First-principles data

## the gas-phase reaction Si(vinyl)(OMe)3 → Si(OMe)3 + vinyl
PBE0-D3(BJ) results
remark: not checked against measurements
bond dissociation energy at 298 K (as an enthalpy): 420.5 kJ/mol
reaction entropy change at 298 K, 1 bar: 183 J/(mol K)

## gas-phase reaction SeMe(NEt2) → SeMe + NEt2
CCSD(T)//PBE0-D3(BJ) results
remark: not checked against measurements
bond dissociation energy at 298 K (as an enthalpy): 203.0 kJ/mol

## gas-phase reaction HfF3(OH) → HfF3 + OH
PBE0-D3(BJ) results
remark: not checked against measurements
bond dissociation energy at 298 K (as an enthalpy): 537.9 kJ/mol
reaction entropy change at 298 K, 1 bar: 143 J/(mol K)

## the gas-phase reaction MoCpH(CO)3 → MoCpH(CO)2 + CO
r²SCAN-D4//PBE0-D3(BJ) results
remark: this method missed its lab check; a ground state's spin is unsure
bond dissociation energy at 298 K (as an enthalpy): 234.9 kJ/mol

## the gas-phase reaction Co(CO)2(NO)(NCMe) → Co(CO)2(NO) + MeCN, NCMe: acetonitrile
ωB97M(2)//PBE0-D3(BJ) results
remark: this method missed its lab check
bond dissociation energy at 298 K (as an enthalpy): 138.3 kJ/mol

## the gas-phase reaction PdCl2 → PdCl + Cl
r²SCAN-D4//PBE0-D3(BJ) results
remark: not checked against measurements; spin-orbit coupling is treated only roughly; the program warned about an electronic state
bond dissociation energy at 298 K (as an enthalpy): 266.1 kJ/mol

## the gas-phase reaction Mg(acac)2(py) → Mg(acac)2 + pyridine, acac: acetylacetonato, py: pyridine
r²SCAN-D4//PBE0-D3(BJ) results
remark: not checked against measurements
bond dissociation energy at 298 K (as an enthalpy): 62.7 kJ/mol

## the gas-phase reaction GeMe(OMe)3 → GeMe(OMe)2 + OMe
ωB97M-V//PBE0-D3(BJ) results
remark: not checked against measurements
bond dissociation energy at 298 K (as an enthalpy): 379.9 kJ/mol
ΔGr at 298 K and 1 bar: 327 kJ/mol
ΔGr at 500 K and 1 bar: 289 kJ/mol
ΔGr at 700 K and 1 bar: 251 kJ/mol

## the gas-phase reaction GaMe2(OSiH3) → GaMe2 + OSiH3
PBE0-D3(BJ) results
remark: not checked against measurements
bond dissociation energy at 298 K (as an enthalpy): 459.0 kJ/mol
reaction entropy change at 298 K, 1 bar: 157 J/(mol K)

## the gas-phase reaction Sn(tfac)2 → Sn(tfac) + tfac, tfac: trifluoroacetylacetonato
r²SCAN-D4//PBE0-D3(BJ) results
remark: not checked against measurements
bond dissociation energy at 298 K (as an enthalpy): 364.9 kJ/mol

## gas-phase reaction Cu(dmp)2 → Cu(dmp) + dmp, dmp: 3-dimethylaminopropyl
ωB97M-V//PBE0-D3(BJ) results
remark: not checked against measurements
bond dissociation energy at 298 K (as an enthalpy): 203.2 kJ/mol
ΔGr at 298 K and 1 bar: 135 kJ/mol
ΔGr at 500 K and 1 bar: 88 kJ/mol
ΔGr at 700 K and 1 bar: 41 kJ/mol

## gas-phase reaction BCl2(NC4H8) → BCl2 + NC4H8, NC4H8: pyrrolidino
PBE0-D3(BJ) results
remark: not checked against measurements
bond dissociation energy at 298 K (as an enthalpy): 506.7 kJ/mol
reaction entropy change at 298 K, 1 bar: 192 J/(mol K)

## gas-phase reaction SiH2Et2 → SiH2Et + Et
ωB97M-V//PBE0-D3(BJ) results
bond dissociation energy at 298 K (as an enthalpy): 364.5 kJ/mol
ΔGr at 298 K and 1 bar: 306 kJ/mol
ΔGr at 500 K and 1 bar: 265 kJ/mol
ΔGr at 700 K and 1 bar: 225 kJ/mol

## gas-phase reaction GeCl3(OSiH3) → GeCl3 + OSiH3
ωB97M(2)//PBE0-D3(BJ) results
remark: not checked against measurements
bond dissociation energy at 298 K (as an enthalpy): 433.2 kJ/mol

## gas-phase reaction P(OiPr)3 → P(OiPr)2 + OiPr
r²SCAN-D4//PBE0-D3(BJ) results
remark: not checked against measurements
bond dissociation energy at 298 K (as an enthalpy): 364.0 kJ/mol

## gas-phase reaction WOCl4(NH2Me) → WOCl4 + MeNH2
CCSD(T)//PBE0-D3(BJ) results
bond dissociation energy at 298 K (as an enthalpy): 109.1 kJ/mol

## gas-phase reaction Nb(NtBu)(NEtMe)3 → Nb(NtBu)(NEtMe)2 + NEtMe
ωB97M-V//PBE0-D3(BJ) results
remark: not checked against measurements
bond dissociation energy at 298 K (as an enthalpy): 347.4 kJ/mol
ΔGr at 298 K and 1 bar: 285 kJ/mol
ΔGr at 500 K and 1 bar: 241 kJ/mol
ΔGr at 700 K and 1 bar: 197 kJ/mol

## gas-phase reaction SnMe3(tBu) → SnMe3 + tBu
PBE0-D3(BJ) results
bond dissociation energy at 298 K (as an enthalpy): 235.5 kJ/mol
reaction entropy change at 298 K, 1 bar: 200 J/(mol K)

## gas-phase reaction CaI2 → CaI + I
ωB97M(2)//PBE0-D3(BJ) results
remark: not checked against measurements
bond dissociation energy at 298 K (as an enthalpy): 345.3 kJ/mol

## gas-phase reaction Hf(OMe)4(PH3) → Hf(OMe)4 + PH3
r²SCAN-D4//PBE0-D3(BJ) results
remark: not checked against measurements
bond dissociation energy at 298 K (as an enthalpy): 13.4 kJ/mol

## gas-phase reaction TiCl3(NHMe) → TiCl3 + NHMe
PBE0-D3(BJ) results
remark: not checked against measurements
bond dissociation energy at 298 K (as an enthalpy): 303.8 kJ/mol
reaction entropy change at 298 K, 1 bar: 168 J/(mol K)

## the gas-phase reaction ReCp(CO)2(py) → ReCp(CO)2 + pyridine, py: pyridine
r²SCAN-D4//PBE0-D3(BJ) results
remark: not checked against measurements
bond dissociation energy at 298 K (as an enthalpy): 192.8 kJ/mol

## the gas-phase reaction LaCp2(OiPr) → LaCp2 + OiPr
PBE0-D3(BJ) results
remark: not checked against measurements
bond dissociation energy at 298 K (as an enthalpy): 454.7 kJ/mol
reaction entropy change at 298 K, 1 bar: 145 J/(mol K)

## the gas-phase reaction AuMe3(NCMe) → AuMe3 + MeCN, NCMe: acetonitrile
ωB97M(2)//PBE0-D3(BJ) results
remark: this method missed its lab check
bond dissociation energy at 298 K (as an enthalpy): 89.7 kJ/mol